r2SCAN meta-GGA run on ordered inverse spinel zinc orthostannate [P4122, #91], Re atom occupying a Zn lattice site (Re_Zn), at the 4a Wyckoff position with 6 O nearest neighbours, average distance 2.13 Å finished: nearest-neighbour Re–O distance, charge state +4 = 1.88 angstrom, Re off-site displacement, q = +4 = 0.00 angstrom, nearest-neighbour Re–O distance, charge state +3 = 1.95 angstrom, Re off-site displacement, q = +3 = 0.03 angstrom, nearest-neighbour Re–O distance, charge state +2 = 2.02 angstrom, Re off-site displacement, q = +2 = 0.08 angstrom
HSE06 hybrid DFT run on HZO [Cmmm, #65], Re atom occupying a Hf lattice site (Re_Hf) finished: nearest-neighbour Re–O distance, charge state +3 = 1.86 angstrom, Re off-site displacement, q = +3 = 0.00 angstrom, nearest-neighbour Re–O distance, charge state +2 = 1.88 angstrom, Re off-site displacement, q = +2 = 0.00 angstrom, nearest-neighbour Re–O distance, charge state +1 = 1.95 angstrom, Re off-site displacement, q = +1 = 0.00 angstrom